Simulation summary

(Mg, Mo) co-doped monoclinic ZrO2 (P21/c) with 6.25% Mg and 6.25% Mo on the cation sites, fully relaxed Zr28Mg2Mo2O64 supercell, one special quasi-random structure; HSE06 on r²SCAN+rVV10 geometries (remark: not checked against measurements); computed band gap E_g (counting any defect levels): 3.15 eV